Simulation summary

Task: estimate the WC result for rhombohedral potassium niobium oxide (-0.75% axial strain in the [1-100] direction).
Answer: computed band gap 2.09 eV

Task: estimate the HISS result for tetragonal BaPt2In2 (space group I4/mmm) (under an applied pressure of 3 GPa).
Answer: computed band gap 0.00 eV